α-NaOH [Cmcm], +3% biaxial strain in the (001) plane / PET-OMat-S (machine-learned potential) / E<sub>strained</sub> − E<sub>unstrained</sub> 3.315 meV/atom / half-trace of the in-plane stress tensor (compression negative) 1.454 GPa
monoclinic FeLi<sub>2</sub>O<sub>3</sub> [C2/m], +1% (001) biaxial strain / PET-OMat-S (machine-learned potential) / E<sub>strained</sub> − E<sub>unstrained</sub> 1.501 meV/atom / half-trace of the in-plane stress tensor (compression negative) 2.638 GPa
La4Y2O9 [C2/m], -1.5% biaxial strain in the (100) plane / MACE-MPA-0+D3(BJ) (machine-learned potential) / E<sub>strained</sub> − E<sub>unstrained</sub> 3.402 meV/atom / half-trace of the in-plane stress tensor (compression negative) -2.513 GPa
tetragonal AgSrSF [P4/nmm], uniaxially strained by -1.2% along [001] / PBEsol+D3(BJ) / E<sub>strained</sub> − E<sub>unstrained</sub> 0.455 meV/atom / σ (uniaxial, tension positive) -0.710 GPa